Computed values

formula & system & method & remark & calculated bandgap (counting any defect levels) [eV] \\
\hline
w-ZnS:Cd with Cd at 50% of cation sites & zero stress, one Zn₂₄Cd₂₄S₄₈ special quasirandom structure (SQS) & DFT (LDA) & the same calculation in HSE06 missed its lab check & 1.45 \\